Simulation summary

formula & functional & remark & reaction enthalpy at 298 K [kJ/mol] \\
\hline
gas-phase reaction PH2Cl → PH + HCl & CCSD(T)//PBE0-D3(BJ) & not checked against measurements & 207.8 \\